With r2SCAN, we obtain for Ac2Mn2O3Se2 (I4/mmm) a net spin moment of 0.0 μB per atom.

With r2SCAN, we obtain for monoclinic TaV$_{5}$C$_{6}$ (C2/m) a net spin moment of 0.0 μB per atom.

Calculations on RhPd4Au (C2/m) with r2SCAN yield a net spin moment of 0.5 μB per atom.

Calculations on orthorhombic Ba$_{2}$MnTe$_{3}$ (Cmcm) with r2SCAN+rVV10 yield a net spin moment of 0.0 μB per atom.

Calculations on LiVSi2O6 (C2/c) with r2SCAN+U yield a net spin moment of 0.0 μB per atom.

With r2SCAN, we obtain for tetragonal Zr$_{5}$Ga$_{2}$Al (I4/mcm) a net spin moment of 0.5 μB per atom.

Calculations on monoclinic Rb$_{2}$GdP$_{2}$S$_{7}$ (C2) with r2SCAN+rVV10 yield a net spin moment of 0.6 μB per atom.

With r2SCAN+rVV10, we obtain for monoclinic Na$_{3}$Ce$_{2}$ZrSe$_{6}$ (C2/m) a net spin moment of 0.0 μB per atom.

Calculations on Nb2VPd9 (P4/mmm) with r2SCAN yield a net spin moment of 0.0 μB per atom.

With r2SCAN+U, we obtain for rhombohedral K$_{2}$MnSnF$_{6}$ (R$\bar{3}$) a net spin moment of 0.0 μB per atom.

Calculations on triclinic Mg$_{3}$Fe$_{2}$O$_{5}$ (P$\bar{1}$) with r2SCAN+U yield a net spin moment of 0.0 μB per atom.

With r2SCAN+U+rVV10, we obtain for trigonal KAgFe$_{2}$Br$_{8}$ (P$\bar{3}$) a net spin moment of 0.0 μB per atom.

Calculations on monoclinic C$_{12}$H$_{14}$CuO$_{7}$P$_{2}$ (C2/c) with r2SCAN+rVV10 yield a net spin moment of 0.0 μB per atom.

Calculations on tetragonal Li$_{2}$MnSiS$_{4}$ (I$\bar{4}$) with r2SCAN yield a net spin moment of 0.0 μB per atom.

With r2SCAN, we obtain for hexagonal BaMn$_{2}$Ga$_{9}$ (P6/mmm) a net spin moment of 0.0 μB per atom.

Calculations on cubic LaCu$_{3}$Pd$_{4}$O$_{12}$ (Im$\bar{3}$) with r2SCAN+U yield a net spin moment of 0.2 μB per atom.

Calculations on monoclinic LiYb$_{2}$OsO$_{6}$ (P2$_{1}$/c) with r2SCAN yield a net spin moment of 0.0 μB per atom.

Calculations on monoclinic Na$_{3}$La$_{2}$PuSe$_{6}$ (C2/m) with r2SCAN+rVV10 yield a net spin moment of 0.4 μB per atom.

Calculations on monoclinic Rb$_{2}$Cu$_{3}$FeF$_{12}$ (C2/m) with r2SCAN+U yield a net spin moment of 0.2 μB per atom.

Calculations on trigonal Ba$_{2}$FeTiO$_{6}$ (P3m1) with r2SCAN+U yield a net spin moment of 0.1 μB per atom.

With r2SCAN+rVV10, we obtain for orthorhombic LiYUSe$_{4}$ (Imma) a net spin moment of 0.0 μB per atom.

Calculations on SrVF5 (P21/c) with r2SCAN+U yield a net spin moment of 0.0 μB per atom.

Calculations on orthorhombic Cs$_{3}$RuO$_{3}$ (Cmcm) with r2SCAN+rVV10 yield a net spin moment of 0.0 μB per atom.

Calculations on monoclinic Rb$_{2}$CeYSe$_{4}$ (P2/m) with r2SCAN+rVV10 yield a net spin moment of 0.0 μB per atom.